Compound & Symmetry & System & Theory & Remark & Result \\
\hline
amorphous InGaZnO4 (cooled at 270 K/ps) & - & O atom (bonded to 1 In, 1 Ga and 1 Zn; 2.45 Å from the defect) at an O vacancy holding two H (charge 0; as two H on metals; the missing O was bonded to 2 In and 2 Zn; nearest metals Zn at 1.8 Å, Zn at 2.0 Å, In at 2.2 Å, Ga at 3.4 Å and Ga at 3.5 Å) & HSE06 on r2SCAN geometries & such values missed their lab check; a learned potential made the glass; includes a lasting rearrangement of the glass; the sign means little, as η is near 1 & quadrupole coupling C_Q of ¹⁷O 4.43 MHz \\
zinc-blende GaAs & F-43m & Na on Ga's site, charge -2 & HSE & its small supercell probably lowers the symmetry & on-site force constant of Na (softest direction) 5.4 eV/Å²; on-site force constant of Na (intermediate direction) 5.5 eV/Å²; on-site force constant of Na (stiffest direction) 5.5 eV/Å² \\
WBr3⁻ + Br dissociation channel of isolated WBr4⁻ & - & - & ωB97M-V//ωB97X-D3(BJ) & not checked against measurements & dissociation energy at 0 K 3.50 eV \\
SiOCH, modeled as methylated amorphous SiO2 with 2.8 Si-CH3 and 1.4 OH per nm² & - & reaction O-[C5H10F3Si]* + Ru(EtCp)2 → O-Ru(EtCp)* + [C5H10F3Si]EtCp (Ru(EtCp)2 = bis(ethylcyclopentadienyl)ruthenium) at a full inhibitor layer of (dimethylamino)dimethyl(3,3,3-trifluoropropyl)silane (bound by SiMe2(C2H4CF3)(NMe2) + H* → SiC5H10F3* + C2H7N; 0.7 per nm²), 1.45 nm² periodic slab, gas held at 10 Pa & transition-state theory on optB88-vdW//r2SCAN+rVV10 & not checked against measurements; a higher saddle may lie on the way; from a constrained structure, not a true saddle; one patch of a glass that a learned potential made; the slab may have a lower form; with estimated vibrations & log10 of the net rate per site in s⁻¹, ignoring competing reactions (150 °C) -37.0; log10 of the net rate per site in s⁻¹, ignoring competing reactions (250 °C) -29.2; log10 of the net rate per site in s⁻¹, ignoring competing reactions (350 °C) -23.8 \\
β-trisilicon tetranitride & - & P_N, ground-state structure at each charge state q & r²SCAN & not checked against measurements & lowest principal value of the elastic dipole (positive if it expands the crystal) (charge +2, Fermi level at the valence band top) -0.9 eV; middle principal value of the elastic dipole (positive if it expands the crystal) (charge +2, Fermi level at the valence band top) 29.6 eV; highest principal value of the elastic dipole (positive if it expands the crystal) (charge +2, Fermi level at the valence band top) 29.6 eV \\
[Y(H2O)8]³⁺(aq) + C2H3O2⁻(aq) ⇌ [Y(C2H3O2)(H2O)6]²⁺(aq) + 2 H2O & - & ligand, in any protonation state: acetate & r2SCAN-D4/SMD//B3LYP-D4 with 12 explicit outer waters & the same calculation in ωB97M-V/SMD missed its lab check; the method's mean absolute error on like measurements is 1.9 log units & log10 of the binding constant at 25 °C 4.9 \\
reaction SiN(CH3)2* → N(CH3)2* + Si* on Si-terminated tetragonal WSi2(112) & - & - & rev-vdW-DF2 & not checked against measurements & reaction energy (each species adsorbed separately) -0.41 eV \\
an isolated pair of neutral N and O atoms & - & lowest electronic state found, relative to the separate atoms & scalar-relativistic Hartree-Fock & not checked against measurements & interaction energy (0.05 Å apart) 11577.8 eV; interaction energy (0.07 Å apart) 7412.4 eV; interaction energy (0.1 Å apart) 4442.8 eV; interaction energy (0.125 Å apart) 3126.3 eV; interaction energy (0.15 Å apart) 2292.7 eV; interaction energy (0.2 Å apart) 1346.7 eV \\
cyclic CH(CH2CH3)CH2CH2CH2CH2CH2 adsorbed on the Ru(10-11) surface & - & - & optB88-vdW//rev-vdW-DF2 & the same calculation in rev-vdW-DF2 missed its lab check & adsorption energy (negative if bound) -1.11 eV; formation energy (against CH4(g) and H2(g)) 3.90 eV \\
lone bismuth atom on a free-standing one-layer 1H-WS2 membrane with one missing S atom in the top face & - & - & r2SCAN+rVV10 & not checked against measurements & barrier to pass through the sheet from where it lands (from above) 9.47 eV; barrier to pass through the sheet from where it lands (from below) 7.12 eV \\
H at the Mo/TiN coincidence phase boundary, (110) plane of Mo against the Ti-terminated (111) plane of TiN & - & 0.98 nm² of interface per solute atom, surface cell ratio 14:13, relative rotation 0.8°, residual TiN strain 0.2% / -2.7% & r²SCAN & not checked against measurements; an idealized interface, with no sites tried inside the TiN & free-surface segregation energy from an interstitial site in bulk Mo (negative if bound) (solute on the Mo fracture surface) -1.39 eV \\
amorphous In-Ga-Zn oxide (In:Ga:Zn = 1:1:4) & - & O atom (bonded to 1 Ga and 2 Zn; 3.56 Å from the defect) at interstitial H (charge +1; as a hydroxyl; nearest metals Ga at 2.4 Å, Zn at 2.6 Å, In at 2.6 Å, Ga at 3.1 Å and Ga at 3.5 Å) & r²SCAN & such values missed their lab check; a learned potential made the glass & quadrupole coupling C_Q of ¹⁷O 5.15 MHz; field-gradient asymmetry η 0.55 \\
Cu2O(100) with 5.6 bridging OH per nm² (a model of copper's native oxide) & - & reaction Ru(tmm)(CO)3 → Ru(tmm)(CO)2* + CO (Ru(tmm)(CO)3 = tricarbonyl(trimethylenemethane)ruthenium) at a full inhibitor layer of (dimethylamino)trimethylsilane (bound by SiMe3(NMe2) + H* → SiC3H9* + C2H7N; 2.8 per nm²), 1.43 nm² cell, gas at 10 Pa & transition-state theory on optB88-vdW//r2SCAN+rVV10 & not checked against measurements; from a constrained structure, not a true saddle; the final products' energy is unknown; with estimated vibrations & log10 of the net rate per site in s⁻¹, ignoring competing reactions (150 °C) -42.9; log10 of the net rate per site in s⁻¹, ignoring competing reactions (250 °C) -34.9; log10 of the net rate per site in s⁻¹, ignoring competing reactions (350 °C) -29.5 \\
cubic germanium & Fd-3m, No. 227 & fully relaxed (111)[1-10] shear deformation & r²SCAN & - & distance between the Ge-Ge neighbours that the load stretches most (at 17.5% shear strain) 2.495 Å; distance between the Ge-Ge neighbours that the load stretches most (at 21% shear strain) 2.508 Å; distance between the Ge-Ge neighbours that the load stretches most (at 24.5% shear strain) 2.521 Å; distance between the Ge-Ge neighbours that the load stretches most (at 28% shear strain) 2.535 Å; distance between the Ge-Ge neighbours that the load stretches most (at 31.5% shear strain) 2.551 Å \\
Zn adatom on free-standing 1H-MoSe2 monolayer with a MoSe_6 vacancy, one Mo removed with all six nearest Se & - & at its final position after adsorption & r2SCAN+rVV10 & this method missed its lab check & distance from the sheet's mid-plane 0.00 Å \\
CF3CO on Rh(111) & - & - & rev-vdW-DF2 & - & shortest bond from adsorbate O to surface Rh 2.05 Å; shortest bond from adsorbate C to surface Rh 2.09 Å; O-C bond length within the adsorbate 1.30 Å; C-C bond length within the adsorbate 1.54 Å; longest C-F bond length within the adsorbate 1.36 Å \\